{"formula": "tetragonal chalcocite (Cu2S)", "expt.": "Cu2S (chalcocite, P21/c): band gap = 1.2 eV (direct)", "xc": "HSE06", "calculated band gap [eV]": 1.7}
{"formula": "trigonal Cs3Ta3O6(BO3)2", "sg": "P31m", "xc": "r²SCAN", "formation energy [eV per atom]": -2.8}
{"formula": "tetragonal Zr11Al9", "sg": "P-4", "xc": "a learned potential, on a structure that the potential relaxed and DFT didn't", "volume by a learned potential, on a structure that it relaxed and DFT didn't [Å³ per atom]": 19.85, "formation energy by a learned potential, on a structure that it relaxed and DFT didn't [eV per atom]": -0.432, "energy above rivals by a learned potential, on a structure that it relaxed and DFT didn't [meV per atom]": 58}
{"formula": "hexagonal NiBi", "sg": "P6_3/mmc", "xc": "a learned potential, quasi-harmonic to first order, on a structure that the potential relaxed and DFT didn't", "thermal expansion along c at 300 K by a learned potential [10⁻⁶/K]": 15.8}
{"formula": "tetragonal Cu6AgZn6", "sg": "I4/mmm", "xc": "r²SCAN", "volume [Å³ per atom]": 13}
{"formula": "trigonal CuTe", "sg": "P-3m1", "case": "spin-orbit: if heavy", "xc": "Eliashberg theory (on r²SCAN's linear response, with PBEsol's spin-orbit correction)", "coherence length without defects in r2SCAN, with any correction for spin-orbit coupling [nm]": 2178, "product of λ and the phonons' mean square energy in r2SCAN, with any correction for spin-orbit coupling [meV²]": 58}
{"formula": "orthorhombic Cs4Al2O5", "sg": "Pnma", "xc": "r²SCAN", "density [g/cm³]": 4.76, "energy above competing phases [meV/atom]": 26, "cohesive energy [eV/atom]": 4.51}
{"formula": "KHg2AlTe4", "sg": "I222", "xc": "r²SCAN", "formation energy [eV per atom]": -0.6}
{"formula": "orthorhombic YMgB4", "sg": "Cmmm", "xc": "r²SCAN", "bulk modulus [GPa]": 161}
{"formula": "cubic ScTe", "sg": "Fm-3m", "expt.": "ScTe (hexagonal, P63/mmc): density = 5.65 g/cm³ (298 K)", "xc": "r²SCAN", "density [g/cm³]": 5.62, "energy above competing phases [meV/atom]": 78, "cohesive energy [eV/atom]": 4.41, "states at Fermi level [per eV per atom]": 0.75}
{"formula": "RbZnAuTe2", "sg": "Pbcm", "case": "temperature: 300", "xc": "Boltzmann equation in r²SCAN", "mean width of the phonons, as a share of their frequency, at 300 K by the Boltzmann equation in r2SCAN [%]": 8.63}
{"formula": "tetragonal HfO2", "sg": "I4/m", "expt.": "HfO2 (phase not stated): electronic permittivity = 4 (from refractive index squared)", "xc": "PBE0", "electronic permittivity": 3.28, "lowest optical vibration at Γ [cm⁻¹]": 57, "highest vibration at Γ, with the longitudinal shift [cm⁻¹]": 768}
{"formula": "orthorhombic Mg3GeSe4", "sg": "Cmmm", "xc": "r²SCAN", "volume [Å³ per atom]": 21}
{"formula": "Hf6ON2", "sg": "P-31m", "xc": "r²SCAN", "shear modulus [GPa]": 110, "Young's modulus [GPa]": 277}
{"formula": "orthorhombic Ta8MoGa2Sn", "sg": "Cccm", "case": "(331) facet", "xc": "r²SCAN", "surface energy [J/m²]": 2.1}
{"formula": "La3Ni2O7", "sg": "Cmcm", "xc": "r²SCAN+U", "shear modulus [GPa]": 66, "Young's modulus [GPa]": 173}
{"formula": "triclinic SrMn(CO3)2", "sg": "P-1", "xc": "r²SCAN+U, with HSE06's ε∞", "highest vibration at Γ, with the longitudinal shift [cm⁻¹]": 1569, "polar coupling factor 1/ε∞ − 1/ε0": 0.262}
{"formula": "monoclinic Cs3TaNb2O6F6", "sg": "Pc", "xc": "r²SCAN", "remark": "without LO-TO splitting", "highest zone-center phonon frequency [cm⁻¹]": 940}
{"formula": "PbTi2O5", "sg": "Pbam", "xc": "r²SCAN", "volume [Å³ per atom]": 13}
{"formula": "monoclinic NH4In8(PH4)I10", "sg": "Pm", "xc": "r²SCAN", "electronic permittivity by r2SCAN": 6.83}
{"formula": "tetragonal BaHg3Po4", "sg": "I-42m", "xc": "r²SCAN+rVV10", "formation energy [eV per atom]": -0.4}
{"formula": "trigonal ordered Hf0.5Ti0.5BeSi", "sg": "P-3m1", "xc": "r²SCAN", "bulk modulus [GPa]": 147}
{"formula": "Pt6GaAl", "sg": "Fm-3m", "xc": "r²SCAN", "net magnetic moment [μB per atom]": 0.0}
{"formula": "hexagonal Sm12Ni27Sb20", "sg": "P-6", "xc": "r²SCAN+rVV10, from the Fermi surface", "mean plasma frequency [eV]": 2.02}